Task: estimate the HSEsol result for Ga5Al3As8 (R3m).
Answer: computed largest energy gap near the Fermi level 1.539 eV and computed energy separation between the highest filled and lowest empty states 1.539 eV